DFT results

bare Pt(111), reaction Hf(NMe2)4 → C8H23HfN4* + H* (by C-H scission; Hf(NMe2)4 = tetrakis(dimethylamido)hafnium) at a full inhibitor layer of aniline (bound by aniline → aniline*; 1.8 per nm²), 1.67 nm² cell / r2SCAN+rVV10 / transition-state Bader charge of the reacting C atom 0.55 e / transition-state Bader charge of the reacting H atom -0.03 e
bare W(110) surface, reaction thiophene → C4H4S* (with its ring open), lateral cell area: 1.13 nm² / r2SCAN+rVV10 (remark: the saddle may be that of another motion) / transition-state Bader charge of the reacting C atom -0.38 e / transition-state Bader charge of the reacting S atom -0.11 e
bare Cu(111) surface, reaction Ta(NMe2)5 → C10H29N5Ta* + H* (by C-H scission; Ta(NMe2)5 = pentakis(dimethylamido)tantalum) at a full inhibitor layer of acetic acid (bound by AcOH → C2H3O2* + ½ H2; 6.7 per nm²), less one molecule per cell,, lateral cell area: 1.48 nm² / r2SCAN+rVV10 (remark: the inhibitors move aside, over an unknown barrier) / transition-state Bader charge of the reacting C atom 0.54 e / transition-state Bader charge of the reacting H atom -0.22 e
bare Ru(0001), reaction Ru(chd)(CO)3 → Ru(chd)(CO)2* + CO* (Ru(chd)(CO)3 = tricarbonyl(1,3-cyclohexadiene)ruthenium) at a full inhibitor layer of bis(dimethylamino)dimethylsilane (bound by SiMe2(NMe2)2 → SiC6H17N2* + ½ H2; 1.9 per nm²), 1.57 nm² cell / r2SCAN+rVV10 (remark: the inhibitors move aside, over an unknown barrier) / transition-state Bader charge of the reacting C atom 0.55 e